Simulation summary

Ta4Rh5As5 (space group I-4) by DFT (r2SCAN) -> electrons per atom (filled shells, As 4p) 3.7, band centre from the valence band top (filled shells, As 4p) -3.44 eV
HfTiAg (space group P4/nmm) by DFT (r2SCAN) -> electrons per atom (filled shells, Hf 5d) 3.1, band centre from the Fermi level (filled shells, Hf 5d) -1.78 eV, electrons per atom (filled shells, Ti 3d) 2.9, band centre from the Fermi level (filled shells, Ti 3d) -1.19 eV, electrons per atom (filled shells, Ag 4d) 9.7, band centre from the Fermi level (filled shells, Ag 4d) -5.45 eV
La2CuZn4Ga3 (space group P-4m2) by DFT (r2SCAN) -> electrons per atom (filled shells, Zn 3d) 9.9, band centre from the Fermi level (filled shells, Zn 3d) -7.38 eV, electrons per atom (filled shells, Ga 4s) 1.4, band centre from the Fermi level (filled shells, Ga 4s) -6.45 eV, electrons per atom (filled shells, Ga 4p) 2.9, band centre from the Fermi level (filled shells, Ga 4p) -2.37 eV
FeNi12Zn3 (space group P4/mmm) by DFT (r2SCAN) -> electrons per atom (filled shells, Fe 3d) 6.6, band centre from the Fermi level (filled shells, Fe 3d) -3.54 eV, electrons per atom (filled shells, Ni 3d) 8.9, band centre from the Fermi level (filled shells, Ni 3d) -1.99 eV, electrons per atom (filled shells, Zn 3d) 10, band centre from the Fermi level (filled shells, Zn 3d) -7.27 eV
Fr2Pb2Ge2O7 (space group P-3m1) by DFT (r2SCAN) -> electrons per atom (filled shells, Pb 6s) 1.7, band centre from the valence band top (filled shells, Pb 6s) -5.19 eV, electrons per atom (filled shells, Pb 6p) 1.2, band centre from the valence band top (filled shells, Pb 6p) -2.04 eV, electrons per atom (filled shells, Ge 4s) 0.5, band centre from the valence band top (filled shells, Ge 4s) -6.72 eV
BiInTaO6 (space group P42nm) by DFT (r2SCAN) -> electrons per atom (filled shells, Bi 6s) 1.5, band centre from the Fermi level (filled shells, Bi 6s) -8.64 eV, electrons per atom (filled shells, Bi 6p) 1.1, band centre from the Fermi level (filled shells, Bi 6p) -4.79 eV, electrons per atom (filled shells, In 5s) 0.5, band centre from the Fermi level (filled shells, In 5s) -6.04 eV
Zr4Ga2Al9Si (space group Pmmm) by DFT (r2SCAN) -> electrons per atom (filled shells, Al 3p) 2.1, band centre from the Fermi level (filled shells, Al 3p) -3.88 eV, electrons per atom (filled shells, Si 3p) 2.7, band centre from the Fermi level (filled shells, Si 3p) -3.92 eV
La2SiO5 (space group C2/c) by DFT (r2SCAN) -> electrons per atom (filled shells, La 5d) 1.1, band centre from the valence band top (filled shells, La 5d) -2.06 eV, electrons per atom (filled shells, La 4f) 0.2, band centre from the valence band top (filled shells, La 4f) -1.08 eV, electrons per atom (filled shells, Si 3p) 0.9, band centre from the valence band top (filled shells, Si 3p) -3.57 eV
CsRbBi (space group R3m) by r2SCAN+rVV10 -> electrons per atom (filled shells, Bi 6p) 4.3, band centre from the valence band top (filled shells, Bi 6p) -0.95 eV
Pd3AgAu2 (space group Cmmm) by DFT (r2SCAN) -> electrons per atom (filled shells, Pd 4d) 9.4, band centre from the Fermi level (filled shells, Pd 4d) -2.00 eV, electrons per atom (filled shells, Ag 4d) 9.8, band centre from the Fermi level (filled shells, Ag 4d) -4.22 eV, electrons per atom (filled shells, Au 5d) 9.7, band centre from the Fermi level (filled shells, Au 5d) -4.02 eV
RbAg2IrCl6 (space group R-3) by r2SCAN+rVV10 -> electrons per atom (filled shells, Rb 4p) 6.0, band centre from the valence band top (filled shells, Rb 4p) -10.28 eV, electrons per atom (filled shells, Ag 4d) 9.9, band centre from the valence band top (filled shells, Ag 4d) -1.89 eV, electrons per atom (filled shells, Ir 5d) 7.4, band centre from the valence band top (filled shells, Ir 5d) -2.31 eV
Sc5Pd4In (space group P4/mmm) by DFT (r2SCAN) -> electrons per atom (filled shells, Sc 3d) 1.8, band centre from the Fermi level (filled shells, Sc 3d) -2.31 eV, electrons per atom (filled shells, Pd 4d) 9.3, band centre from the Fermi level (filled shells, Pd 4d) -3.71 eV, electrons per atom (filled shells, In 5s) 1.2, band centre from the Fermi level (filled shells, In 5s) -5.93 eV
Ba5AlRh2O11 (space group Pnma) by DFT (r2SCAN) -> electrons per atom (filled shells, O 2p) 5.1, band centre from the valence band top (filled shells, O 2p) -2.82 eV
Rb2NaYCl6 (space group P21/c) by r2SCAN+rVV10 -> electrons per atom (filled shells, Rb 4p) 6.0, band centre from the valence band top (filled shells, Rb 4p) -8.18 eV, electrons per atom (filled shells, Y 4d) 1.6, electrons per atom (filled shells, Cl 3p) 5.6, band centre from the valence band top (filled shells, Cl 3p) -0.88 eV
KDy(C2O4)(SO4)·H2O (space group P21/c) by r2SCAN+rVV10 -> electrons per atom (filled shells, K 3p) 6.0, band centre from the valence band top (filled shells, K 3p) -11.13 eV, electrons per atom (filled shells, Dy 5d) 1.2, band centre from the valence band top (filled shells, Dy 5d) -4.23 eV, electrons per atom (filled shells, H 1s) 0.4, band centre from the valence band top (filled shells, H 1s) -7.17 eV
Mn3RhAs4 (space group P2/m) by DFT (r2SCAN) -> electrons per atom (filled shells, As 4p) 3.8, band centre from the Fermi level (filled shells, As 4p) -3.79 eV
ZnSnF6 (space group R-3) by DFT (r2SCAN) -> electrons per atom (filled shells, F 2p) 5.7, band centre from the valence band top (filled shells, F 2p) -2.12 eV
kieserite-type ZnSeO4·H2O by DFT (r2SCAN) -> electrons per atom (filled shells, O 2p) 5.0, band centre from the valence band top (filled shells, O 2p) -2.86 eV
C13H15BrF4N2 (space group Cc) by r2SCAN+rVV10 -> electrons per atom (filled shells, Br 4p) 5.7, band centre from the valence band top (filled shells, Br 4p) -0.19 eV, electrons per atom (filled shells, F 2p) 5.2, band centre from the valence band top (filled shells, F 2p) -6.72 eV
Mg8Ir2In (space group C2/m) by DFT (r2SCAN) -> electrons per atom (filled shells, Ir 5d) 8.9, band centre from the Fermi level (filled shells, Ir 5d) -2.19 eV, electrons per atom (filled shells, In 5s) 1.7, band centre from the Fermi level (filled shells, In 5s) -5.48 eV, electrons per atom (filled shells, In 5p) 3.6, band centre from the Fermi level (filled shells, In 5p) -2.14 eV
VFeRuSi (space group F-43m) by DFT (r2SCAN) -> electrons per atom (filled shells, Si 3p) 3.0, band centre from the Fermi level (filled shells, Si 3p) -4.90 eV
SrMn4P2 (space group Cmmm) by DFT (r2SCAN) -> electrons per atom (filled shells, Mn 3d) 5.7, band centre from the Fermi level (filled shells, Mn 3d) -3.03 eV, electrons per atom (filled shells, P 3p) 4.3, band centre from the Fermi level (filled shells, P 3p) -3.59 eV
C5H4MnN2O5 (space group P21) by r2SCAN+rVV10 -> electrons per atom (filled shells, Mn 3d) 5.2, band centre from the valence band top (filled shells, Mn 3d) -1.67 eV, electrons per atom (filled shells, C 2p) 2.1, band centre from the valence band top (filled shells, C 2p) -6.81 eV, electrons per atom (filled shells, O 2p) 4.8, band centre from the valence band top (filled shells, O 2p) -5.07 eV
ZnPtIrO6 (space group P-31c) by DFT (r2SCAN) -> electrons per atom (filled shells, Zn 3d) 9.9, band centre from the valence band top (filled shells, Zn 3d) -5.14 eV, electrons per atom (filled shells, Pt 5d) 7.5, band centre from the valence band top (filled shells, Pt 5d) -4.09 eV, electrons per atom (filled shells, Ir 5d) 6.2, band centre from the valence band top (filled shells, Ir 5d) -4.83 eV